MgTaC2 (R-3m)
functional: r2SCAN meta-GGA
mass density: 8.23 g/cm³
signed distance to the hull of all other phases (positive above): 345 meV atom⁻¹
cohesion energy: 6.22 eV/atom
Fermi-level density of states: 0.35 per eV per atom

Ti$_4$Cu$_2$O (Fd-3m)
functional: r2SCAN meta-GGA
mass density: 6.02 g/cm³
signed distance to the hull of all other phases (positive above): -37 meV atom⁻¹
cohesion energy: 5.17 eV/atom
Fermi-level density of states: 0.57 per eV per atom

Fe$_2$Al$_2$SiB$_6$ (Cmmm)
functional: DFT (PBEsol)
mass density: 4.67 g/cm³
signed distance to the hull of all other phases (positive above): 143 meV atom⁻¹
Fermi-level density of states: 0.34 per eV per atom

Ba$_2$Y$_9$P$_8$ (P-3m1)
functional: r2SCAN+rVV10
mass density: 4.32 g/cm³
signed distance to the hull of all other phases (positive above): 29 meV atom⁻¹
cohesion energy: 5.36 eV/atom
Fermi-level density of states: 0.30 per eV per atom

YAsO$_3$ (P2$_1$/c)
functional: r2SCAN meta-GGA
mass density: 5.17 g/cm³
signed distance to the hull of all other phases (positive above): 91 meV atom⁻¹
cohesion energy: 5.67 eV/atom

Rh$_2$Ir (Pnma)
functional: HSE06 hybrid DFT
mass density: 16.16 g/cm³
signed distance to the hull of all other phases (positive above): 10 meV atom⁻¹

Li$_2$Al (Immm)
functional: r2SCAN meta-GGA
mass density: 1.36 g/cm³
cohesion energy: 2.36 eV/atom
Fermi-level density of states: 0.279 per eV per atom

hafnium fluoride (I4/mmm)
functional: optB86b-vdW
mass density: 6.33 g/cm³
signed distance to the hull of all other phases (positive above): 120 meV atom⁻¹
lab value: HfF4 (C2/c): density 7.1 g/cm³

Sc3SiSe2 (Immm)
functional: r2SCAN+rVV10
mass density: 4.37 g/cm³
signed distance to the hull of all other phases (positive above): -1 meV atom⁻¹
cohesion energy: 5.37 eV/atom
Fermi-level density of states: 0.31 per eV per atom

Ni$_9$In$_7$Ga$_2$ (P6/mmm)
functional: r2SCAN meta-GGA
mass density: 8.28 g/cm³
signed distance to the hull of all other phases (positive above): 29 meV atom⁻¹
cohesion energy: 3.81 eV/atom
Fermi-level density of states: 0.40 per eV per atom

YTe$_2$ (P4/nmm)
functional: r2SCAN+rVV10
mass density: 6.59 g/cm³
signed distance to the hull of all other phases (positive above): 40 meV atom⁻¹
cohesion energy: 4.49 eV/atom
Fermi-level density of states: 0.16 per eV per atom

In$_2$C$_3$Te$_3$ (P3m1)
functional: r2SCAN+rVV10
mass density: 5.39 g/cm³
signed distance to the hull of all other phases (positive above): 33 meV atom⁻¹
cohesion energy: 4.72 eV/atom

Si$_{11}$As$_6$H$_6$F$_4$ (P3)
functional: r2SCAN meta-GGA
mass density: 2.66 g/cm³
signed distance to the hull of all other phases (positive above): 49 meV atom⁻¹
cohesion energy: 3.82 eV/atom

Zr7N6F2 (P-3m1)
functional: r2SCAN meta-GGA
mass density: 6.69 g/cm³
signed distance to the hull of all other phases (positive above): 73 meV atom⁻¹
cohesion energy: 6.86 eV/atom
Fermi-level density of states: 0.38 per eV per atom

La2(SO4)(SeO3)2 (C2/c)
functional: r2SCAN meta-GGA
mass density: 4.81 g/cm³
signed distance to the hull of all other phases (positive above): 16 meV atom⁻¹
cohesion energy: 5.11 eV/atom

Ni$_4$SiO$_7$ (P6$_3$)
functional: r2SCAN+U
mass density: 5.25 g/cm³
signed distance to the hull of all other phases (positive above): 39 meV atom⁻¹